Computed values

ordered Ga0.5Al0.5P [R3m]; r2SCAN meta-GGA (remark: signs depend on the cell's orientation); e15 component of the piezoelectric stress tensor 0.05 C/m2; e22 component of the piezoelectric stress tensor 0.06 C/m2; e31 component of the piezoelectric stress tensor 0.04 C/m2; e33 component of the piezoelectric stress tensor -0.07 C/m2
MgCr2SnSe6 [R3]; r2SCAN and HSE06 (remark: signs depend on the cell's orientation); e11 component of the piezoelectric stress tensor 0.06 C/m2; e14 component of the piezoelectric stress tensor 0.06 C/m2; e15 component of the piezoelectric stress tensor -0.06 C/m2; e22 component of the piezoelectric stress tensor -0.16 C/m2; e31 component of the piezoelectric stress tensor -0.02 C/m2; e33 component of the piezoelectric stress tensor 0.34 C/m2
ScAlCO [P63mc]; r2SCAN meta-GGA (remark: signs depend on the cell's orientation); e15 component of the piezoelectric stress tensor -0.24 C/m2; e31 component of the piezoelectric stress tensor -0.48 C/m2; e33 component of the piezoelectric stress tensor 1.49 C/m2
Li2B4O7 [I41cd]; r2SCAN meta-GGA (remark: signs depend on the cell's orientation); e15 component of the piezoelectric stress tensor -0.37 C/m2; e31 component of the piezoelectric stress tensor -0.24 C/m2; e33 component of the piezoelectric stress tensor -0.80 C/m2 [experimental value: piezoelectric coefficient e15 0.36 C/m² (single crystal), piezoelectric coefficient e31 0.19 C/m² (single crystal), piezoelectric coefficient e33 0.93 C/m² (single crystal, 298 K, plate resonance)]
InAl2As3 [Cc]; r2SCAN+rVV10 and r2SCAN (remark: signs depend on the cell's orientation); e31 component of the piezoelectric stress tensor 0.01 C/m2; e32 component of the piezoelectric stress tensor 0.03 C/m2; e33 component of the piezoelectric stress tensor -0.04 C/m2; e35 component of the piezoelectric stress tensor 0.00 C/m2
Co3CrSe4 [P-43m]; r2SCAN+U and HSE06 (remark: signs depend on the cell's orientation); e11 component of the piezoelectric stress tensor 0.61 C/m2; e12 component of the piezoelectric stress tensor 0.39 C/m2; e13 component of the piezoelectric stress tensor 0.20 C/m2; e15 component of the piezoelectric stress tensor 0.58 C/m2; e24 component of the piezoelectric stress tensor -0.02 C/m2; e26 component of the piezoelectric stress tensor -0.15 C/m2
TeSe2 [P1]; r2SCAN+rVV10 and r2SCAN (remark: signs depend on the cell's orientation); e21 component of the piezoelectric stress tensor 0.10 C/m2; e22 component of the piezoelectric stress tensor 0.02 C/m2; e23 component of the piezoelectric stress tensor -0.11 C/m2; e24 component of the piezoelectric stress tensor -0.12 C/m2; e25 component of the piezoelectric stress tensor 0.01 C/m2; e26 component of the piezoelectric stress tensor 0.06 C/m2
MgBeSi2P4 [I-4]; r2SCAN meta-GGA (remark: signs depend on the cell's orientation); e14 component of the piezoelectric stress tensor -0.02 C/m2; e15 component of the piezoelectric stress tensor 0.06 C/m2; e31 component of the piezoelectric stress tensor 0.01 C/m2; e36 component of the piezoelectric stress tensor -0.02 C/m2
LiVP2O7 [P21]; r2SCAN+U and HSE06 (remark: signs depend on the cell's orientation); e34 component of the piezoelectric stress tensor 0.22 C/m2; e36 component of the piezoelectric stress tensor -0.04 C/m2
Tb3FeGaS7 [P63]; r2SCAN and HSE06 (remark: signs depend on the cell's orientation); e14 component of the piezoelectric stress tensor -0.01 C/m2; e15 component of the piezoelectric stress tensor 0.15 C/m2; e31 component of the piezoelectric stress tensor 0.03 C/m2; e33 component of the piezoelectric stress tensor -1.04 C/m2
K3Cu(CN)4 [R3c]; r2SCAN meta-GGA (remark: signs depend on the cell's orientation); e15 component of the piezoelectric stress tensor -0.09 C/m2; e22 component of the piezoelectric stress tensor 0.17 C/m2; e31 component of the piezoelectric stress tensor -0.21 C/m2; e33 component of the piezoelectric stress tensor 0.15 C/m2
åkermanite-type Sr2CoSi2O7; r2SCAN+U and HSE06 (remark: signs depend on the cell's orientation); e14 component of the piezoelectric stress tensor 0.04 C/m2; e36 component of the piezoelectric stress tensor -0.10 C/m2
MgCr5S8 [I-4m2]; r2SCAN+U and HSE06 (remark: signs depend on the cell's orientation); e15 component of the piezoelectric stress tensor 0.25 C/m2; e31 component of the piezoelectric stress tensor -0.16 C/m2
Ag2ZnSiO4 [Pc]; r2SCAN meta-GGA (remark: signs depend on the cell's orientation); e31 component of the piezoelectric stress tensor -0.02 C/m2; e32 component of the piezoelectric stress tensor 0.05 C/m2; e33 component of the piezoelectric stress tensor -0.04 C/m2; e35 component of the piezoelectric stress tensor -0.42 C/m2
Ag2HgGeSe2S2 [C2]; r2SCAN+rVV10 and r2SCAN (remark: signs depend on the cell's orientation); e34 component of the piezoelectric stress tensor -0.31 C/m2; e36 component of the piezoelectric stress tensor 0.47 C/m2
delta1-LiZnPO4; r2SCAN meta-GGA (remark: signs depend on the cell's orientation); e15 component of the piezoelectric stress tensor -0.16 C/m2; e24 component of the piezoelectric stress tensor 0.13 C/m2; e31 component of the piezoelectric stress tensor -0.12 C/m2; e32 component of the piezoelectric stress tensor 0.08 C/m2; e33 component of the piezoelectric stress tensor -0.03 C/m2
TiV7O12 [P1]; r2SCAN+U and HSE06 (remark: signs depend on the cell's orientation); e31 component of the piezoelectric stress tensor -0.05 C/m2; e32 component of the piezoelectric stress tensor -0.02 C/m2; e33 component of the piezoelectric stress tensor 0.78 C/m2; e34 component of the piezoelectric stress tensor 0.23 C/m2; e35 component of the piezoelectric stress tensor 0.21 C/m2; e36 component of the piezoelectric stress tensor 0.04 C/m2
La4O4Se3 [Amm2]; r2SCAN meta-GGA (remark: signs depend on the cell's orientation); e15 component of the piezoelectric stress tensor 1.47 C/m2; e24 component of the piezoelectric stress tensor -0.01 C/m2; e31 component of the piezoelectric stress tensor 0.23 C/m2; e32 component of the piezoelectric stress tensor -0.04 C/m2; e33 component of the piezoelectric stress tensor 0.04 C/m2
ordered MgTe0.2Se0.8 [I-4m2]; r2SCAN+rVV10 and r2SCAN (remark: signs depend on the cell's orientation); e15 component of the piezoelectric stress tensor -0.22 C/m2; e31 component of the piezoelectric stress tensor -0.23 C/m2
CuInAl4Se8 [C2]; r2SCAN meta-GGA (remark: signs depend on the cell's orientation); e34 component of the piezoelectric stress tensor -0.12 C/m2; e36 component of the piezoelectric stress tensor -0.03 C/m2
BaAg2GeSeS3 [P1]; r2SCAN+rVV10 and r2SCAN (remark: signs depend on the cell's orientation); e21 component of the piezoelectric stress tensor 0.05 C/m2; e22 component of the piezoelectric stress tensor -0.13 C/m2; e23 component of the piezoelectric stress tensor -0.03 C/m2; e24 component of the piezoelectric stress tensor 0.06 C/m2; e25 component of the piezoelectric stress tensor 0.03 C/m2; e26 component of the piezoelectric stress tensor 0.04 C/m2
V3S5 [P1]; r2SCAN+U and PBEsol+U (remark: signs depend on the cell's orientation); e21 component of the piezoelectric stress tensor -0.08 C/m2; e22 component of the piezoelectric stress tensor -0.75 C/m2; e23 component of the piezoelectric stress tensor 0.23 C/m2; e24 component of the piezoelectric stress tensor 0.11 C/m2; e25 component of the piezoelectric stress tensor -0.11 C/m2; e26 component of the piezoelectric stress tensor -0.09 C/m2
Ga2SeS2 [I41md]; r2SCAN+rVV10 and r2SCAN (remark: signs depend on the cell's orientation); e15 component of the piezoelectric stress tensor -0.08 C/m2; e31 component of the piezoelectric stress tensor -0.13 C/m2; e33 component of the piezoelectric stress tensor 0.07 C/m2
ScInS2 [R3m]; r2SCAN meta-GGA (remark: signs depend on the cell's orientation); e15 component of the piezoelectric stress tensor 0.64 C/m2; e22 component of the piezoelectric stress tensor -0.41 C/m2; e31 component of the piezoelectric stress tensor 1.95 C/m2; e33 component of the piezoelectric stress tensor 4.18 C/m2